When the reaction Al-O + NH3 → Al-NH2 + H-O of one molecule with one Al-O bond in non-crystalline Al2SiO5 (lowest among the bonds of this kind examined) is calculated with r2SCAN on r2SCAN+rVV10 geometries (remark: the same calculation in r2SCAN+rVV10 missed its lab check on reaction energies; a learned potential made the glass; the search is unsure in glasses with a metal; the attacked bond doesn't fully break), the reaction energy ΔE referenced to the isolated molecule and the bare glass, negative if favorable is -0.94 eV. We ran HSE06-D3(BJ)//r2SCAN+rVV10 on the ligand transfer F* + HBr → Br* + HF, which hands Br to a top In atom (originally bonded to 3 O and 3 F) on bixbyite-structure In2O3(111) fluorinated to 3.4 F per nm² (periodic surface cell, 1.78 nm² in area) (remark: not checked against measurements; the reagent may bind far more strongly at the surface's O) and found that its adsorption energy of the reactant in the initial state, negative when bound is -0.27 eV. We ran r2SCAN on r2SCAN+rVV10 geometries on the reaction P=O + HCl → P(Cl)-OH of one molecule with one P=O bond in Si32P4O74 model of phosphosilicate glass with one phosphorus atom per eight silicon atoms (one site chosen for a low-lying TS, bond length 1.45 Å, attacked P neighbors: 4 O, double-bond O neighbors: 1 P) (remark: not checked against measurements; the glass is a bond-switching model) and found that its energy of the pre-reaction complex relative to the gas-phase molecule and the bare glass is -0.09 eV. We ran PBEsol on monoclinic (P21/c) Hf0.5Zr0.5O2 with C on 1.56% of the anion sites and compensating vacancies on 1.56% of the O sites (stress-free, one quasi-random Hf16Zr16CO62 cell) and found that its average low-frequency dielectric constant at constant strain is 19.4, its smallest principal component of the clamped static dielectric tensor is 16.4, its middle eigenvalue of the static dielectric tensor at fixed strain is 20.2 and its largest eigenvalue of the static dielectric tensor at fixed strain is 21.5. When the vacancy-Y pair (Va_O–Y_Zr) in ordered Hf0.5Zr0.5O2 (space group Pc) (polar orthorhombic phase, Hf and Zr in alternate (001) planes, charge 0, spin 1/2, on the O site with 1 Hf and 2 Zr at a mean 2.11 Å, about C1 symmetry, nucleus: Hf with 6 O at 2.03 to 2.20 Å, with the most spin) is calculated with DD-PBE0 on HSE06 geometries, the spin-up minus spin-down electron count in the atom's Voronoi cell is 0.232 electrons. When the reaction AlCl3 → AlCl2* + Cl* (dissociative adsorption) on uncovered Al(111) surface (slab model with a 1.10 nm² lateral cell) is calculated with r2SCAN+rVV10 (remark: this method missed its lab check on barriers), the activation energy from the adsorbed state is 0.43 eV, the TS energy vs. separated reactants is -0.77 eV and the reverse barrier height E_b,rev is 0.03 eV. When [Ni(C2H4NO2)3]− in water (octahedral, triplet, ligand bound by 3 amine N and 3 carboxyl O; ligand, in any protonation state: glycinate) is calculated with B3LYP-D4/C-PCM with no outer waters, the distance from the most positive H to its bonded N atom is 1.021 Å, the ZPE is 553.5 kJ mol⁻¹ and the coordination number of nickel is 6. When an O atom (in HO2; bonded to O, and to Si of the surface) of reacted O2 (turned into HO2 (with H from the slab, on Si)) on β-Si3N4(0001) with 6.0 Si-H and 6.0 NH per nm² (coverage 0.67 per nm²) is calculated with r2SCAN ΔSCF on r2SCAN+rVV10 geometries (remark: its lab check passed, but had no case like this; other products may be lower; less sure, as electrons probably drifted into a level that the hole pulls down), the O 1s core-level binding energy (CLBE, from the surface's pre-adsorption vacuum level, aligned to one measured peak) is 537.20 eV. We ran RPBE on diffusion of the pair of substitutional Cl and a vacancy on Al sites along the Σ3 (111)[1-10] symmetric tilt grain boundary in CsCl-type IrAl (remark: not checked against measurements) and found that its E_m along [1-10] is 1.49 eV, its E_m along [11-2] is 1.49 eV, its lowest activation energy for migration along the boundary minus that in the bulk is -0.67 eV and its migration barrier in the easiest direction minus the bulk's, plus the segregation energy is -0.81 eV. We ran r2SCAN on an O atom (bonded to 3 In and 1 Ga; 3.51 Å from the defect) at interstitial H (charge -1; as a hydroxyl; nearest metals Ga at 2.3 Å, In at 2.6 Å, In at 2.8 Å, Ga at 3.0 Å and In at 3.3 Å) in amorphous In-Ga-O with In:Ga = 3:1 (remark: not checked against measurements; a learned potential made the glass; the structure isn't a minimum in HSE06; it may ionize in a larger cell; metals trap two of the electrons, and in HSE06 such forms are almost never as stable as charge +1; includes a lasting rearrangement of the glass; without the cell's charged background, about 0.2 eV higher per unit of positive charge; with the core hole its sign may differ) and found that its initial-state contribution to the O 1s binding energy shift from the average over O atoms in the defect-free film is 0.35 eV and its ΔE_B(O 1s, initial state) with respect to the same site in the defect-free cell is -0.01 eV. We ran r2SCAN on a free-standing [2-1-10] NW (diameter 1.25 nm) of rhenium (space group P63/mmc) (23 atoms in one repeat length) and found that its DOS at E_F is 0.925 states/(eV atom). We ran r2SCAN + one-dimensional multiphonon theory with HSE06 coupling on the vacancy-Be pair (Va_As–Be_Ga) in gallium(III) arsenide (total spin moment of 0 μB in the 0 charge state and 1 μB in the -1 charge state, with a metastable structure in the 0 charge state) (remark: one charge is never the lowest (negative U); one vibration describes it poorly; such values missed their lab check badly, and real capture can be far faster) and found that its electron capture cross section by direct multiphonon emission at room temperature for the defect in charge state 0 is 1.9e-16 cm².